Relaxed structures from a DFT study of SiH3SiH2 adsorbed on Si-terminated NiSi2(111) precovered with 5.2 CH2CHCH2 per nm²

They can include metastable forms and reference structures, such as a clean host or a free molecule. Learned potentials proposed many of the starting structures, and made any amorphous part.

A slab (C18H35Ni36Si74), relaxed in rev-vdW-DF2 with the first 54 atoms held:
163
Lattice="11.5344 0 0 -5.7672 9.9891 0 0 0 30" pbc="T T F"
Si 0 2.22 6
Si 3.845 2.22 6
Si 7.69 2.22 6
Si -1.922 5.55 6
Si 1.922 5.55 6
Si 5.767 5.55 6
Si -3.845 8.879 6
Si 0 8.879 6
Si 3.845 8.879 6
Ni 1.922 1.11 6.785
Ni 5.767 1.11 6.785
Ni 9.612 1.11 6.785
Ni 0 4.44 6.785
Ni 3.845 4.44 6.785
Ni 7.69 4.44 6.785
Ni -1.922 7.769 6.785
Ni 1.922 7.769 6.785
Ni 5.767 7.769 6.785
Si 0 0 7.57
Si 3.845 0 7.57
Si 7.69 0 7.57
Si -1.922 3.33 7.57
Si 1.922 3.33 7.57
Si 5.767 3.33 7.57
Si -3.845 6.659 7.57
Si 0 6.659 7.57
Si 3.845 6.659 7.57
Si 1.922 1.11 9.139
Si 5.767 1.11 9.139
Si 9.612 1.11 9.139
Si 0 4.44 9.139
Si 3.845 4.44 9.139
Si 7.69 4.44 9.139
Si -1.922 7.769 9.139
Si 1.922 7.769 9.139
Si 5.767 7.769 9.139
Ni 0 0 9.924
Ni 3.845 0 9.924
Ni 7.69 0 9.924
Ni -1.922 3.33 9.924
Ni 1.922 3.33 9.924
Ni 5.767 3.33 9.924
Ni -3.845 6.659 9.924
Ni 0 6.659 9.924
Ni 3.845 6.659 9.924
Si 0 2.22 10.709
Si 3.845 2.22 10.709
Si 7.69 2.22 10.709
Si -1.922 5.55 10.709
Si 1.922 5.55 10.709
Si 5.767 5.55 10.709
Si -3.845 8.879 10.709
Si 0 8.879 10.709
Si 3.845 8.879 10.709
Si -1.895 3.34 12.299
Si 1.933 3.316 12.288
Si 5.8 3.303 12.285
Si -3.819 6.657 12.29
Si 0.014 6.663 12.291
Si 3.865 6.653 12.284
Si -5.734 9.983 12.302
Si -1.892 9.959 12.294
Si 1.959 9.974 12.294
Ni 3.863 2.187 13.027
Ni 7.721 2.207 13.032
Ni 1.929 5.545 13.024
Ni 5.79 5.527 13.001
Ni -1.903 5.58 13.049
Ni -3.806 8.862 13.042
Ni 3.886 8.856 13.044
Ni 0.026 2.224 13.052
Ni 0.036 8.87 13.053
Si 3.857 4.42 13.705
Si 1.94 1.076 13.81
Si 5.796 1.101 13.815
Si 9.642 1.093 13.778
Si 7.726 4.433 13.809
Si -0.008 4.451 13.822
Si 5.821 7.746 13.819
Si 1.952 7.757 13.814
Si -1.891 7.785 13.928
Si 5.786 5.474 15.371
Si 0.018 2.22 15.519
Si 3.863 2.175 15.462
Si 7.758 2.191 15.497
Si 1.947 5.518 15.45
Si -1.937 5.614 15.53
Si 3.951 8.811 15.492
Si 0.097 8.886 15.5
Si -3.777 8.818 15.556
Ni 3.849 4.393 15.929
Ni 9.668 1.046 16.012
Ni 1.933 1.081 16.052
Ni 5.81 1.13 16.07
Ni 7.701 4.407 16.061
Ni -0.006 4.455 16.068
Ni 2.008 7.725 16.07
Ni 5.871 7.662 16.075
Ni -1.8 7.861 16.239
Si 1.942 3.335 16.857
Si 9.622 3.311 16.947
Si 5.763 3.351 16.884
Si 0.109 6.611 16.931
Si 3.906 6.578 16.855
Si 5.806 9.908 16.891
Si 2.005 9.955 16.896
Si 3.858 0.129 17.023
Si 6.998 6.19 17.533
C -1.919 7.402 18.254
H -2.501 5.37 18.539
C -2.955 6.37 18.586
C 5.561 3.958 18.699
C 4.34 6.233 18.677
C -0.515 7.02 18.684
H -2.213 8.344 18.728
H 0.565 9.772 18.738
C 7.409 0.021 18.785
H 9.286 1.803 18.787
C 9.727 2.812 18.839
C 1.936 3.179 18.777
C 5.678 5.486 18.791
C 5.681 9.851 18.802
H 1.364 2.245 18.909
H -0.737 2.662 19.033
H -3.994 8.681 18.973
H 7.453 1.062 19.146
H 2.959 2.962 19.116
H 4.611 3.614 19.124
H 0.051 7.88 19.064
H 4.633 9.657 19.081
H 0.125 0.883 19.16
H 0.32 4.566 19.233
H 3.513 5.697 19.166
H 4.428 7.217 19.166
H 6.351 3.465 19.286
H -0.489 6.229 19.445
H 2.286 8.011 19.437
Si 4.035 0.498 19.467
H 4.977 1.653 19.53
C -4.937 8.891 19.483
C 1.313 4.264 19.573
H -3.273 6.492 19.64
C 2.272 9.065 19.74
H 6.104 5.732 19.782
H 8.054 3.819 19.873
C 9.107 3.544 19.979
H -0.933 9.376 20.088
C 1.838 4.858 20.65
C 6.364 8.317 20.668
C 2.746 9.404 20.945
H 2.818 4.577 21.045
H 1.2 1.39 21.093
C -1.817 3.823 21.138
H 7.092 7.647 21.132
H 1.297 5.642 21.184
H 5.445 8.511 21.226
H 8.52 0.453 21.289
Si 2.614 0.973 21.314
H -0.77 3.57 21.314
H 3.14 8.65 21.629
H -2.354 4.319 21.95
H 3.309 2.121 21.988
H -3.115 9.807 22.259

A slab (C18H35Ni36Si74), relaxed in rev-vdW-DF2 with the first 54 atoms held:
163
Lattice="11.5344 0 0 -5.7672 9.9891 0 0 0 30" pbc="T T F"
Si 0 2.22 6
Si 3.845 2.22 6
Si 7.69 2.22 6
Si -1.922 5.55 6
Si 1.922 5.55 6
Si 5.767 5.55 6
Si -3.845 8.879 6
Si 0 8.879 6
Si 3.845 8.879 6
Ni 1.922 1.11 6.785
Ni 5.767 1.11 6.785
Ni 9.612 1.11 6.785
Ni 0 4.44 6.785
Ni 3.845 4.44 6.785
Ni 7.69 4.44 6.785
Ni -1.922 7.769 6.785
Ni 1.922 7.769 6.785
Ni 5.767 7.769 6.785
Si 0 0 7.57
Si 3.845 0 7.57
Si 7.69 0 7.57
Si -1.922 3.33 7.57
Si 1.922 3.33 7.57
Si 5.767 3.33 7.57
Si -3.845 6.659 7.57
Si 0 6.659 7.57
Si 3.845 6.659 7.57
Si 1.922 1.11 9.139
Si 5.767 1.11 9.139
Si 9.612 1.11 9.139
Si 0 4.44 9.139
Si 3.845 4.44 9.139
Si 7.69 4.44 9.139
Si -1.922 7.769 9.139
Si 1.922 7.769 9.139
Si 5.767 7.769 9.139
Ni 0 0 9.924
Ni 3.845 0 9.924
Ni 7.69 0 9.924
Ni -1.922 3.33 9.924
Ni 1.922 3.33 9.924
Ni 5.767 3.33 9.924
Ni -3.845 6.659 9.924
Ni 0 6.659 9.924
Ni 3.845 6.659 9.924
Si 0 2.22 10.709
Si 3.845 2.22 10.709
Si 7.69 2.22 10.709
Si -1.922 5.55 10.709
Si 1.922 5.55 10.709
Si 5.767 5.55 10.709
Si -3.845 8.879 10.709
Si 0 8.879 10.709
Si 3.845 8.879 10.709
Si -1.883 3.301 12.296
Si 1.952 3.297 12.275
Si 5.781 3.316 12.305
Si -3.806 6.645 12.302
Si 0.018 6.64 12.285
Si 3.879 6.638 12.28
Si -5.729 9.965 12.281
Si -1.907 9.985 12.291
Si 1.941 9.988 12.287
Ni 0.056 2.173 13.044
Ni 7.718 2.212 13.033
Ni -1.878 5.519 13.049
Ni 1.952 5.515 13.014
Ni 5.797 5.548 13.049
Ni 0.012 8.87 13.034
Ni 3.866 8.863 13.009
Ni 3.847 2.2 13.086
Ni -3.812 8.873 13.053
Si 1.941 7.741 13.72
Si 5.797 1.099 13.812
Si 9.651 1.1 13.814
Si 0.039 4.382 13.799
Si 3.882 4.44 13.836
Si 7.717 4.428 13.802
Si -1.912 7.75 13.819
Si 5.803 7.776 13.838
Si 1.953 1.065 13.96
Si 1.966 5.528 15.41
Si 3.829 8.842 15.369
Si 0.087 2.082 15.492
Si 3.955 2.238 15.52
Si 7.758 2.229 15.492
Si -1.835 5.48 15.509
Si 5.841 5.6 15.522
Si 0.037 8.85 15.466
Si -3.793 8.855 15.544
Ni 0.074 4.331 16.037
Ni 7.745 4.455 16.048
Ni 1.928 7.72 15.956
Ni 9.641 1.05 16.066
Ni 5.864 1.101 16.06
Ni 3.918 4.493 16.109
Ni -1.859 7.691 16.062
Ni 5.769 7.825 16.099
Ni 2.115 1.084 16.304
Si 2.01 3.417 16.831
Si 9.643 3.262 16.915
Si 5.844 3.355 16.927
Si 0.064 6.552 16.901
Si 3.845 6.713 16.923
Si 1.958 9.927 16.87
Si -3.794 6.652 16.991
Si -1.697 9.898 16.95
Si 4.992 9.55 17.523
H 2.214 0.875 17.944
Si 0.765 0.913 18.602
H 0.453 2.374 18.616
C 3.675 7.321 18.749
C 2.331 9.533 18.702
C -1.837 3.564 18.818
C 0.153 6.42 18.829
C 3.71 8.855 18.835
C -1.645 9.497 18.836
C 5.915 3.354 18.853
H 1.96 5.123 18.9
H 6.267 6.486 18.89
C 7.299 6.873 18.897
H -0.791 3.884 18.96
H -2.452 4.451 19.01
H -4.312 7.968 19.005
H -0.897 8.702 18.952
H -2.627 9.017 18.991
H 6.1 2.295 19.104
H 6.82 3.904 19.141
H 1.531 8.918 19.142
H 8.078 0.505 19.235
H 3.742 3.54 19.192
H -0.875 6.334 19.218
H 2.768 6.92 19.218
H 0.517 7.411 19.152
H 4.515 6.891 19.313
C 1.037 5.373 19.435
H 9.927 1.525 19.578
C 4.717 3.853 19.587
C 4.337 0.572 19.848
H 3.708 1.466 19.766
C 9.422 2.474 19.787
H 4.123 9.12 19.828
C -3.519 6.251 20.04
H 7.732 5.216 20.239
C 0.79 4.737 20.586
C 4.737 4.637 20.672
H -2.301 7.837 20.809
Si 1.072 0.476 20.913
C 5.217 0.51 20.854
C 8.688 2.543 20.903
C -2.643 6.805 20.889
H 1.483 3.99 20.98
H 0.103 9.633 20.991
H 5.671 4.994 21.114
H 8.152 3.445 21.205
H -0.118 4.923 21.166
H 3.813 4.955 21.157
H -4.024 9.173 21.22
H 11.225 0.422 21.488
H 5.316 1.33 21.568
H 1.804 1.592 21.584
H 8.597 1.681 21.568
H -2.238 6.221 21.718

A slab (C18H35Ni36Si74), relaxed in rev-vdW-DF2 with the first 54 atoms held:
163
Lattice="11.5344 0 0 -5.7672 9.9891 0 0 0 30" pbc="T T F"
Si 0 2.22 6
Si 3.845 2.22 6
Si 7.69 2.22 6
Si -1.922 5.55 6
Si 1.922 5.55 6
Si 5.767 5.55 6
Si -3.845 8.879 6
Si 0 8.879 6
Si 3.845 8.879 6
Ni 1.922 1.11 6.785
Ni 5.767 1.11 6.785
Ni 9.612 1.11 6.785
Ni 0 4.44 6.785
Ni 3.845 4.44 6.785
Ni 7.69 4.44 6.785
Ni -1.922 7.769 6.785
Ni 1.922 7.769 6.785
Ni 5.767 7.769 6.785
Si 0 0 7.57
Si 3.845 0 7.57
Si 7.69 0 7.57
Si -1.922 3.33 7.57
Si 1.922 3.33 7.57
Si 5.767 3.33 7.57
Si -3.845 6.659 7.57
Si 0 6.659 7.57
Si 3.845 6.659 7.57
Si 1.922 1.11 9.139
Si 5.767 1.11 9.139
Si 9.612 1.11 9.139
Si 0 4.44 9.139
Si 3.845 4.44 9.139
Si 7.69 4.44 9.139
Si -1.922 7.769 9.139
Si 1.922 7.769 9.139
Si 5.767 7.769 9.139
Ni 0 0 9.924
Ni 3.845 0 9.924
Ni 7.69 0 9.924
Ni -1.922 3.33 9.924
Ni 1.922 3.33 9.924
Ni 5.767 3.33 9.924
Ni -3.845 6.659 9.924
Ni 0 6.659 9.924
Ni 3.845 6.659 9.924
Si 0 2.22 10.709
Si 3.845 2.22 10.709
Si 7.69 2.22 10.709
Si -1.922 5.55 10.709
Si 1.922 5.55 10.709
Si 5.767 5.55 10.709
Si -3.845 8.879 10.709
Si 0 8.879 10.709
Si 3.845 8.879 10.709
Si -1.906 3.329 12.289
Si 1.951 3.312 12.289
Si 5.78 3.329 12.294
Si -3.806 6.649 12.299
Si 0.032 6.649 12.291
Si 3.873 6.632 12.293
Si -5.725 9.964 12.289
Si -1.881 9.983 12.297
Si 1.937 9.978 12.292
Ni 0.018 2.201 13.005
Ni 3.871 2.217 13.039
Ni 7.692 2.217 13.037
Ni -1.88 5.538 13.044
Ni 1.952 5.523 13.018
Ni 5.798 5.545 13.046
Ni -3.793 8.867 13.042
Ni 0.037 8.867 13.049
Ni 3.87 8.851 13.025
Si 9.622 1.093 13.72
Si 1.959 1.105 13.819
Si 5.768 1.099 13.829
Si 0.043 4.421 13.836
Si 7.726 4.433 13.807
Si 1.947 7.722 13.813
Si -1.875 7.751 13.824
Si 5.811 7.763 13.802
Si 3.876 4.424 13.867
Si -0.004 2.165 15.376
Si 3.891 8.868 15.449
Si 7.679 2.217 15.491
Si -1.834 5.512 15.515
Si 1.979 5.451 15.475
Si 5.851 5.577 15.494
Si 0.098 8.833 15.528
Si -3.716 8.885 15.506
Si 3.854 2.242 15.565
Ni 9.594 1.081 15.948
Ni 1.921 1.119 16.073
Ni 5.793 1.066 16.07
Ni 0.064 4.339 16.1
Ni 7.76 4.434 16.054
Ni 3.935 4.483 16.142
Ni -1.815 7.724 16.073
Ni 2.011 7.683 16.057
Ni 5.872 7.822 16.054
Si 0.004 0.018 16.864
Si 5.826 3.333 16.941
Si 9.652 3.253 16.867
Si -3.775 6.671 16.934
Si 4.001 6.748 16.888
Si 1.981 9.967 16.93
Si 3.875 0.018 16.953
Si 0.079 6.551 16.989
Si 1.212 2.806 17.582
H 2.122 5.381 17.823
C 3.068 4.838 18.003
C 3.984 5.895 18.599
C -0.247 0.551 18.681
C -1.479 2.835 18.692
C 2.624 3.554 18.656
H 5.515 1.902 18.836
C -0.138 2.082 18.81
H 7.152 2.571 18.78
H 3.411 2.798 18.786
C 6.085 2.847 18.803
H 5.001 5.546 18.823
H 2.655 8.593 18.848
H 0.946 9.015 18.827
C 1.963 9.45 18.813
C -2.263 9.65 18.83
H 7.299 5.417 18.945
C 7.725 6.432 18.854
H -2.018 8.577 18.884
H -3.357 9.723 18.89
H 10.327 0.172 19.058
H 9.24 2.275 19.178
H -1.41 3.815 19.197
H -2.766 6.352 19.206
H 0.539 0.063 19.281
Si 0.189 6.575 19.405
H 5.917 7.584 19.358
H 3.582 6.44 19.472
H 2.197 3.755 19.663
C 6.931 7.36 19.708
H 0.27 2.3 19.815
H 1.628 6.701 19.8
H -0.423 7.854 19.894
C 7.898 0.28 20.046
C 4.131 0.351 19.984
C 5.788 3.609 20.046
H 5.203 0.187 20.133
H 7.234 1.135 20.189
H 4.738 3.841 20.243
H 2.391 1.244 20.816
H 7.761 3.702 20.832
C 3.468 1.074 20.896
C -4.187 7.891 20.862
C 6.701 3.931 20.97
H 3.654 9.106 20.976
C 2.98 9.966 21.037
H 0.128 3.852 21.243
Si -0.534 5.189 21.172
H -2.011 5.006 21.271
H -3.182 7.712 21.252
H -4.836 8.539 21.456
H 3.981 1.519 21.75
H 8.792 0.578 21.947
H 6.425 4.451 21.889
H -0.091 5.974 22.37

A slab (C18H35Ni36Si74), relaxed in rev-vdW-DF2 with the first 54 atoms held:
163
Lattice="11.5344 0 0 -5.7672 9.9891 0 0 0 30" pbc="T T F"
Si 0 2.22 6
Si 3.845 2.22 6
Si 7.69 2.22 6
Si -1.922 5.55 6
Si 1.922 5.55 6
Si 5.767 5.55 6
Si -3.845 8.879 6
Si 0 8.879 6
Si 3.845 8.879 6
Ni 1.922 1.11 6.785
Ni 5.767 1.11 6.785
Ni 9.612 1.11 6.785
Ni 0 4.44 6.785
Ni 3.845 4.44 6.785
Ni 7.69 4.44 6.785
Ni -1.922 7.769 6.785
Ni 1.922 7.769 6.785
Ni 5.767 7.769 6.785
Si 0 0 7.57
Si 3.845 0 7.57
Si 7.69 0 7.57
Si -1.922 3.33 7.57
Si 1.922 3.33 7.57
Si 5.767 3.33 7.57
Si -3.845 6.659 7.57
Si 0 6.659 7.57
Si 3.845 6.659 7.57
Si 1.922 1.11 9.139
Si 5.767 1.11 9.139
Si 9.612 1.11 9.139
Si 0 4.44 9.139
Si 3.845 4.44 9.139
Si 7.69 4.44 9.139
Si -1.922 7.769 9.139
Si 1.922 7.769 9.139
Si 5.767 7.769 9.139
Ni 0 0 9.924
Ni 3.845 0 9.924
Ni 7.69 0 9.924
Ni -1.922 3.33 9.924
Ni 1.922 3.33 9.924
Ni 5.767 3.33 9.924
Ni -3.845 6.659 9.924
Ni 0 6.659 9.924
Ni 3.845 6.659 9.924
Si 0 2.22 10.709
Si 3.845 2.22 10.709
Si 7.69 2.22 10.709
Si -1.922 5.55 10.709
Si 1.922 5.55 10.709
Si 5.767 5.55 10.709
Si -3.845 8.879 10.709
Si 0 8.879 10.709
Si 3.845 8.879 10.709
Si -1.882 3.334 12.291
Si 1.955 3.298 12.29
Si 5.807 3.31 12.287
Si -3.825 6.662 12.287
Si 0.02 6.662 12.291
Si 3.858 6.659 12.282
Si -5.737 9.975 12.301
Si -1.89 9.954 12.296
Si 1.953 9.982 12.296
Ni 0.04 2.207 13.048
Ni 3.897 2.173 13.043
Ni 7.736 2.219 13.027
Ni 1.935 5.53 13.022
Ni 5.779 5.547 13.002
Ni -1.904 5.576 13.031
Ni -3.812 8.863 13.047
Ni 3.871 8.864 13.042
Ni 0.035 8.87 13.061
Si 3.865 4.414 13.718
Si 1.956 1.076 13.818
Si 9.649 1.093 13.796
Si -0.007 4.44 13.782
Si 7.715 4.444 13.783
Si 1.954 7.746 13.813
Si 5.806 7.764 13.847
Si 5.836 1.094 13.854
Si -1.896 7.779 13.905
Si 1.941 5.458 15.442
Si 5.75 5.515 15.371
Si 0.059 2.187 15.517
Si 3.965 2.15 15.475
Si 7.796 2.227 15.485
Si -1.955 5.603 15.496
Si 3.888 8.837 15.494
Si 0.098 8.862 15.518
Si -3.794 8.812 15.56
Ni 3.861 4.359 15.948
Ni 9.683 1.064 16.035
Ni -0.04 4.415 16.014
Ni 7.663 4.459 16.02
Ni 2.005 1.097 16.062
Ni 5.932 1.091 16.129
Ni 1.986 7.664 16.064
Ni 5.808 7.721 16.113
Ni -1.805 7.81 16.207
Si 3.908 0.075 16.926
Si 1.949 3.325 16.89
Si 5.799 3.343 16.886
Si 9.586 3.354 16.921
Si 0.087 6.569 16.877
Si 3.885 6.556 16.878
Si -5.693 9.95 16.933
Si 2.044 9.869 17.008
Si 6.936 6.237 17.524
C -1.885 7.276 18.239
H -2.708 5.359 18.629
C -3.046 6.402 18.598
H 3.703 9.257 18.556
H 8.312 2.369 18.672
C 5.638 3.937 18.704
C 4.293 6.141 18.698
C -0.535 6.71 18.664
H -2.037 8.262 18.694
C 9.306 2.836 18.798
H 0.496 3.27 18.812
C 1.539 3.633 18.763
C 5.668 5.468 18.791
C 2.669 9.529 18.839
C 0.27 0.203 18.858
H 0.944 1.069 18.92
H 10.031 2.019 18.895
H 1.472 4.726 18.898
H 0.117 9.431 19.072
Si 4.666 0.282 19.178
H 4.72 3.538 19.158
H 3.501 5.525 19.151
H -0.604 5.751 19.197
H 4.327 7.095 19.246
H 10.847 0.491 19.311
H 6.486 3.501 19.26
H 0.052 7.417 19.258
H 2.081 7.463 19.286
H -3.946 8.698 19.267
H 8.486 0.493 19.386
H 5.153 1.662 19.432
H -3.38 6.633 19.63
C -4.928 9.045 19.603
H 2.571 1.948 19.748
C 2.173 8.456 19.737
H 6.092 5.735 19.778
C 2.334 3.012 19.858
C 9.312 3.632 20.057
H 8.433 4.252 20.256
C 6.018 8.451 20.647
H -0.378 2.953 20.895
C -1.273 3.571 21.001
C 2.733 3.636 20.971
C 1.917 8.607 21.042
H 5.041 8.776 21.014
H 2.518 4.694 21.145
H 6.497 7.628 21.181
H -2.305 8.141 21.337
Si -1.955 9.595 21.283
H 2 9.581 21.532
H 3.291 3.109 21.748
H 1.597 7.767 21.662
H 2.651 0.406 21.769
H -1.363 4.146 21.925
H -0.817 9.822 22.233

A slab (C18H30Ni36Si72), relaxed in rev-vdW-DF2 with the first 54 atoms held:
156
Lattice="11.5344 0 0 -5.7672 9.9891 0 0 0 30" pbc="T T F"
Si 0 2.22 6
Si 3.845 2.22 6
Si 7.69 2.22 6
Si -1.922 5.55 6
Si 1.922 5.55 6
Si 5.767 5.55 6
Si -3.845 8.879 6
Si 0 8.879 6
Si 3.845 8.879 6
Ni 1.922 1.11 6.785
Ni 5.767 1.11 6.785
Ni 9.612 1.11 6.785
Ni 0 4.44 6.785
Ni 3.845 4.44 6.785
Ni 7.69 4.44 6.785
Ni -1.922 7.769 6.785
Ni 1.922 7.769 6.785
Ni 5.767 7.769 6.785
Si 0 0 7.57
Si 3.845 0 7.57
Si 7.69 0 7.57
Si -1.922 3.33 7.57
Si 1.922 3.33 7.57
Si 5.767 3.33 7.57
Si -3.845 6.659 7.57
Si 0 6.659 7.57
Si 3.845 6.659 7.57
Si 1.922 1.11 9.139
Si 5.767 1.11 9.139
Si 9.612 1.11 9.139
Si 0 4.44 9.139
Si 3.845 4.44 9.139
Si 7.69 4.44 9.139
Si -1.922 7.769 9.139
Si 1.922 7.769 9.139
Si 5.767 7.769 9.139
Ni 0 0 9.924
Ni 3.845 0 9.924
Ni 7.69 0 9.924
Ni -1.922 3.33 9.924
Ni 1.922 3.33 9.924
Ni 5.767 3.33 9.924
Ni -3.845 6.659 9.924
Ni 0 6.659 9.924
Ni 3.845 6.659 9.924
Si 0 2.22 10.709
Si 3.845 2.22 10.709
Si 7.69 2.22 10.709
Si -1.922 5.55 10.709
Si 1.922 5.55 10.709
Si 5.767 5.55 10.709
Si -3.845 8.879 10.709
Si 0 8.879 10.709
Si 3.845 8.879 10.709
Si 3.874 0.001 12.301
Si -1.908 3.322 12.293
Si 1.96 3.313 12.285
Si 5.766 3.305 12.309
Si -3.808 6.64 12.3
Si 0.026 6.641 12.296
Si 3.888 6.629 12.283
Si -5.721 9.986 12.277
Si 1.935 9.986 12.286
Ni 0.041 2.213 13.012
Ni 7.693 2.209 13.033
Ni 1.973 5.526 13.033
Ni 5.804 5.519 13.05
Ni -3.804 8.881 13.027
Ni 0.027 8.871 13.046
Ni 3.877 8.869 13
Ni 3.842 2.2 13.1
Ni -1.889 5.53 13.051
Si 9.644 1.118 13.734
Si 1.95 7.747 13.731
Si 5.811 7.756 13.741
Si 0.045 4.414 13.804
Si -1.903 7.762 13.812
Si 1.924 1.085 13.929
Si 5.78 1.101 13.858
Si 3.887 4.422 13.892
Si 7.721 4.417 13.86
Si 0.033 2.212 15.446
Si 3.887 8.873 15.367
Si 7.683 2.197 15.519
Si -1.867 5.492 15.521
Si 1.996 5.536 15.473
Si 5.835 5.508 15.537
Si -3.788 8.86 15.511
Si 0.02 8.851 15.523
Si 3.855 2.192 15.575
Ni 9.639 1.141 15.954
Ni 0.084 4.43 16.048
Ni 5.829 7.746 15.96
Ni 1.972 7.757 15.961
Ni 5.781 1.068 16.119
Ni 7.756 4.391 16.13
Ni -1.877 7.718 16.057
Ni 1.886 1.062 16.225
Ni 3.9 4.443 16.18
Si 1.955 3.315 16.928
Si -3.798 6.643 16.91
Si 0.064 6.636 16.885
Si 3.909 6.769 16.918
Si 2.021 9.948 16.852
Si -1.84 3.269 16.969
Si 5.825 3.304 17.038
Si -1.907 9.937 17.012
Si 5.401 9.781 17.132
C 4.147 9.129 18.648
C 2.754 9.807 18.619
H -0.127 3.159 18.651
C 4.011 7.593 18.674
C -1.199 3.361 18.822
H 6.39 6.207 18.826
C 0.254 6.766 18.8
C 7.33 6.787 18.791
H 2.103 5.539 18.85
H 0.618 7.801 18.944
C -1.923 9.746 18.948
H 8.563 0.851 18.994
C 5.83 3.146 18.977
H -4.45 7.838 19.017
H 5.637 2.069 19.13
H -1.268 4.429 19.072
H -2.008 8.656 19.091
H 4.858 7.137 19.199
H 4.83 0.061 19.34
H 1.724 0.224 19.294
H 6.85 3.349 19.341
H -0.737 6.716 19.277
H 3.117 7.319 19.257
H 2.068 9.263 19.295
H 3.771 3.799 19.371
C 1.197 5.782 19.417
H 8.52 5.16 19.61
H 4.654 9.429 19.586
C 2.735 0.457 19.652
C 4.807 3.954 19.696
C -3.283 6.204 19.791
H 10.277 1.476 19.909
C 9.889 2.498 19.944
C 1.009 5.17 20.591
C 2.87 1.337 20.651
C 5.053 4.817 20.69
C -2.824 6.819 20.888
H 3.85 1.625 21.039
C 9.164 2.847 21.016
H 1.736 4.453 20.978
H 1.998 1.804 21.112
H 6.066 4.999 21.06
H -3.084 7.855 21.119
H 8.766 3.852 21.161
H 0.12 5.351 21.2
H 4.243 5.367 21.173
H -2.175 6.303 21.599
H 8.946 2.121 21.801
